Computed values

| crystal | symmetry | system | theory | surface energy σ [J/m2] |
|---|---|---|---|---|
| Ga4Mn2Y(101) slab | I4/mmm, #139 | 8.0 Å film | GGA-PBEsol | 1.37 |